We ran MACE-MPA-0 (machine-learned potential) on a neutral Al vacancy (site 3 of 3) in Al₄Ag₃MgSr₂ in P4̄m2 (30-atom supercell, elemental reference states) and found that its formation energy E_f is 0.2 eV. When a neutral Al vacancy in InGaAlN3 in P3m1 (24-atom cell, from the pure elements) is calculated with DFT (r2SCAN), the formation energy E_f is 8.3 eV.